{"formula": "reaction Mo(CH3NCH2)(N(CH3)2)* → Mo(N(CH3)2)* + CH3NCH2* on Mo(321)", "xc": "optB88-vdW//rev-vdW-DF2", "remark": "the same calculation in rev-vdW-DF2 missed its lab check", "activation barrier from the adsorbed reactant [eV]": 0.79}